Computed values

We ran DD-PBE0 on HSE06 geometries on a Nb atom occupying a Si lattice site (Nb_Si) in 4H-silicon carbide (4H, defect at Si(k), charge state 0 with S = 1/2, symmetry close to C1) (remark: not fully relaxed) and found that its combined contribution of all carbon atoms to the net spin magnetisation is 0.16 electrons, its combined contribution of all niobium atoms to the net spin magnetisation is 0.67 electrons and its combined contribution of all silicon atoms to the net spin magnetisation is 0.18 electrons.